First-principles data

compound  symmetry  functional  shear modulus [GPa]  Young's modulus [GPa]
YMg$_4$Rh  Pmma  r2SCAN+rVV10  26  67
Ba2YTi3O8  P4/mmm  DFT (r2SCAN)  96  240
VMoO2  R-3m  DFT (r2SCAN)  158  391
Sc2SbS  R-3m  DFT-PBEsol  51  128
farringtonite Mg$_3$(PO$_4$)$_2$  -  r2SCAN+rVV10  46  117
Sc$_2$ZnN  P6$_3$/mmc  DFT (r2SCAN)  54  138
MgCo2Mn2O8  Imm2  r2SCAN+U  74  191
MgIr$_2$Si  Fm$\bar{3}$m  DFT (r2SCAN)  98  260
BaNb$_{15}$N$_{20}$  Cm  DFT (r2SCAN)  82  206
Th2Ge  I4/mcm  r2SCAN+rVV10  45  115
ScRh3Ge2  P63/mmc  DFT (r2SCAN)  69  184
Pt$_3$Ag$_2$  R$\bar{3}$m  DFT (r2SCAN)  57  155
La3ZnAlS7  No. 173  DFT (r2SCAN)  29  75
YNiIn$_2$  Cmcm  DFT (r2SCAN)  47  119
MgTa$_2$O$_6$  P4$_2$/mnm  r2SCAN+rVV10  102  261
FeCo$_3$B$_4$  Pm  DFT-PBEsol  158  407